Within r2SCAN meta-GGA, ZnBa2H6 [P-3m1] ((0001) in-plane biaxial strain of +1.2%) is found to have a cell volume per atom of 14 Å^3/atom.